orthorhombic Zr<sub>2</sub>GeAs [Cmcm], (010) face | r²SCAN | γ<sub>surf</sub> 0.58 J m-2
Li2H3IO6 [P63], (10-11) surface | r2SCAN+rVV10 | γ<sub>surf</sub> 0.61 J m-2
rhombohedral W<sub>6</sub>MoSe<sub>6</sub>S<sub>8</sub> [R3] | r2SCAN+rVV10 | heat of formation -0.80 eV per atom
triclinic Rb<sub>31</sub>BaLaTi<sub>7</sub>O<sub>32</sub> [P1], (100) face | r²SCAN | γ<sub>surf</sub> 0.41 J m-2